compound, symmetry, theory, bulk modulus [GPa]
TiRuPtAl, I-4m2, GGA-PBEsol, 224